DFT results

DFT-PBEsol gives Ga₅AlN₆ (space group P3m1) (+1% uniaxial strain along [11-20]) an electron effective mass of 0.19 mₑ.
DFT-PBEsol gives ScIn2GaO6 (space group R3) an electron effective mass of 0.28 mₑ.
DFT-PBE gives a 2D sheet of In₂Ga₄Se₃S₃ (+6% uniaxial strain along a shortest lattice vector) an electron effective mass of 0.20 mₑ.
RPBE+D3 gives ordered Ga₀.₅Al₀.₅P (space group P4̄m2) (remark: doubtful) an electron effective mass of 0.53 mₑ.
WC predicts that Cu2InGaO4 (space group P-3m1) has an electron effective mass of 0.43 mₑ.
DFT-PBEsol gives In₂AlGaO₆ (space group Cm) (+1.5% biaxial strain in the (001) plane, other dimensions held) an electron effective mass of 0.24 mₑ.
DFT-PBE gives Y5LuTa2O14 (space group C2/m) (remark: doubtful) an electron effective mass of 2.01 mₑ.
DFT-PBEsol predicts that HfZrTiSiO₈ (space group P2) (-1% biaxial strain in the (100) plane) has an electron effective mass of 1.00 mₑ.